LAK on r2SCAN geometries run on InGaZnO4 (amorphous, quench rate = 270 K/ps), Ga atom (bonded to 5 O; 3.89 Å from the defect) at interstitial H (charge -1; as H on metal; nearest metals Ga at 1.7 Å, In at 2.3 Å, Ga at 2.5 Å, Ga at 2.6 Å and Zn at 3.1 Å) (remark: such values missed their lab check; a learned potential made the glass; usually not the lowest form at this charge) finished: C_Q(⁷¹Ga) = -11.5 MHz